At the TASK level, O vacancy with added N near the amorphous Al2O3/amorphous InGaZnO4 interface (d_int = 2.4 Å (in a-InGaZnO4, from interface #1)) (remark: one site in one model; shallow levels aren't counted; includes a wider rearrangement of the stack; its depth differs with its charge) shows an energetically favored charge state with the Fermi level at the top of the valence band of amorphous InGaZnO4 of 3 e and a stable charge state at the CBM of amorphous InGaZnO4 of -1 e. At the DFT-r2SCAN level, oxygen-vacancy–hydrogen complex near the amorphous SiO2/amorphous InGaZnO4 interface (model no. 2) (d_int = 5.7 Å (in a-SiO2, from interface #2)) (remark: one site in one model; shallow levels aren't counted; the passivant doesn't stay bonded at the defect; its depth differs with its charge) shows an energetically favored charge state with the Fermi level at the top of the valence band of amorphous InGaZnO4 of 3 e and a stable charge state at the CBM of amorphous InGaZnO4 of 1 e.